[HISS] 4H-SiC [P63mc], Ga on Si's site next to vanadium (V, which isn't a vacancy) on Si's site, on the hexagonal site of Si and the quasi-cubic site of Si, net spin 1 μB at charge -1 and 2 μB at charge -2 (remark: the pair isn't bound at some charges): mass-weighted displacement ΔQ between charge states -1 and -2 = 0.69 amu^½ Å, largest atomic displacement between the -1 and -2 charge states = 0.08 Å
[r2SCAN meta-GGA] HfZrO4 [Pc], W on Hf's site next to interstitial H, net spin 2 μB at charge -1 and 1 μB at charge -2, in a metastable form at charge -1: mass-weighted displacement ΔQ between charge states -1 and -2 = 4.17 amu^½ Å, largest atomic displacement between the -1 and -2 charge states = 0.45 Å
[HISS] C [Fd-3m], O on C's site next to a vacancy of C, net spin 2 μB at charge 0 and 3 μB at charge -1 (remark: the spin is unsure): mass-weighted displacement ΔQ between charge states 0 and -1 = 1.67 amu^½ Å, largest atomic displacement between the 0 and -1 charge states = 0.31 Å
[r2SCAN meta-GGA] aluminum nitride, calcium–vacancy defect pair (Ca_Al–V_Al), net magnetization 0 μB (q = 0), 1 μB (q = -1) (remark: the spin is unsure): mass-weighted displacement ΔQ between charge states 0 and -1 = 1.58 amu^½ Å, largest atomic displacement between the 0 and -1 charge states = 0.14 Å
[r2SCAN meta-GGA] monoclinic zirconium oxide [P2₁/c], platinum incorporated on the zirconium sublattice, net magnetization 0 μB (q = -2), 1 μB (q = -3) (remark: one charge is never the lowest (negative U); one charge would lose its carrier to a band): mass-weighted displacement ΔQ between charge states -2 and -3 = 2.44 amu^½ Å, largest atomic displacement between the -2 and -3 charge states = 0.29 Å
[HSE06 hybrid DFT] bixbyite In2O3 [Ia-3], interstitial N, net spin 1 μB at charge +2 and 2 μB at charge +1: mass-weighted displacement ΔQ between charge states +2 and +1 = 7.93 amu^½ Å, largest atomic displacement between the +2 and +1 charge states = 1.10 Å
[HISS] IGZO [P2/m], aluminum–fluorine defect pair (Al_Ga–Fᵢ), ordered-cation model, N↑ − N↓ equivalent to 1 μB at q = 0 and 0 μB at q = -1: mass-weighted displacement ΔQ between charge states 0 and -1 = 4.47 amu^½ Å, largest atomic displacement between the 0 and -1 charge states = 0.40 Å
[HSE06 hybrid DFT] V_N defect in the interface region of Si₃N₄ on GaN(11̄00), 5.2 Å deep in the a-Si₃N₄ layer measured from interface 2, bonded to 3 Si (remark: one site in one model; a metastable level; its rebonding leaves an atom further out short of a bond; this method missed its lab check; includes rebonding): mass-weighted displacement ΔQ between charge states +2 and +1 = 9.2 amu^½ Å